According to r2SCAN+rVV10, one Ar atom in amorphous Ta3N5 (at one cell's lowest site, centred 2.13 Å from the nearest atom of the undisturbed glass, closest contact Ar to N 2.63 Å, at rest) (remark: a learned potential made the glass) has a harmonic vibrational frequency of the guest's highest mode with the glass atoms frozen of 250 cm⁻¹, a 2nd highest harmonic frequency of the guest (host atoms fixed) of 150 cm⁻¹ and a 3rd highest harmonic vibrational wavenumber of the guest in the rigid glass of 90 cm⁻¹.